First-principles data

Calculations on A15 Zr<sub>3</sub>Au (+3% biaxial strain in the (111) plane, other dimensions held) with DFT-r2SCAN yield an average nearest-neighbour interatomic distance of 2.884 Å, a minimum first-shell coordination distance d<sub>min</sub> of Au of 3.105 Å and a maximum distance from Au to its first-shell neighbors of 3.180 Å. With DFT-HSE06, we obtain for Sn<sub>3</sub>Ge<sub>4</sub>Si<sub>3</sub> (space group Imm2, No. 44) (+1.5% biaxial strain in the (001) plane, other dimensions held) an average nearest-neighbour interatomic distance of 2.552 Å, a minimum first-shell coordination distance d<sub>min</sub> of Si of 2.490 Å and a maximum distance from Si to its first-shell neighbors of 2.604 Å.